According to TPSS, Ga5Al3Sb4As4 (space group Amm2) (remark: doubtful: it includes the strain energy of another functional's geometry) has an excess enthalpy over a mechanical mixture of Amm2 Ga5Al3Sb8 and Amm2 Ga5Al3As8 of 33.70 meV per atom.
According to TM, Ga5Al3Sb7As (space group Pm) (remark: doubtful: it includes the strain energy of another functional's geometry) has an excess enthalpy over a mechanical mixture of Amm2 Ga5Al3Sb8 and Amm2 Ga5Al3As8 of 16.90 meV per atom.